Simulation summary

DFT (PBEsol) run on Sr2In (space group I4/mmm) finished: resistivity at 300 K = 35.5 μΩ cm
hybrid DFT (HSE06) run on Ti2W3C2N3 (space group P3m1) finished: formation energy = -0.65 eV per atom
PBEsol+DMFT run on W2VSi2Ge (space group Cmmm) finished: largest lasting moment of a d shell in the paramagnet = 0.246 μB, largest instantaneous moment of a d shell = 1.855 μB, mass enhancement of the quasiparticles = 1.107
hybrid DFT (HSE06) run on InAl3PSb3 (space group R3m), ε_[11-20] = -3%, uniaxial finished: volume = 27.9 Å³ per atom